First-principles data

- Na$_4$CdHgSn$_2$Se$_8$ (P$\bar{4}$2m): PET-OMAD-S (machine-learned potential) formation energy per atom -0.7 eV per atom
- Sc2NiAs (Amm2), (010) surface, 9.1 Å film: DFT (PBEsol) density of electronic states g(E) within roughly 0.2 eV on either side of the Fermi level 1.008 states/eV per atom